Computed values

With LDA, we obtain for AgAl3 (I4/mmm) a mean density of states in a window of roughly ±0.2 eV centred on EF of 0.328 states/eV per atom and an average Fermi velocity of 13.38 10⁵ m/s.

Calculations on Li3Si (Pm-3m) with PBEsol yield a formation energy per atom of -0.09 eV atom⁻¹.

Calculations on B2NAs (P-4m2) (-3% uniaxial strain along [110]) with PET-OMat-S (machine-learned potential) yield an E_strain of 7.267 meV atom⁻¹ and a uniaxial stress σ (positive in tension) of -7.672 GPa.

Calculations on TiAgAl2 (P-6m2) with EAM (force field) (remark: doubtful: it relaxed to a cell whose proportions differ from the given one's by over 8%) yield a stiffness matrix element C44 of 15.78 GPa, a Poisson's ratio (Voigt–Reuss–Hill average) of 0.368, a longitudinal sound speed in the polycrystalline material of 4.908 km/s, a transverse wave speed cT in a polycrystalline solid of 2.240 km/s and a Debye temperature from elastic constants of 290.4 K.